Al$_{3}$GePd$_{3}$Pt [R3] by DFT (r2SCAN) -> calculated energy gap 0.00 eV
Fe$_{2}$O$_{6}$Sr$_{3}$ [R-3c] by r²SCAN+U -> calculated density 5.31 g/cc, E$_{hull}$ (compound itself excluded from the hull) 61 meV atom⁻¹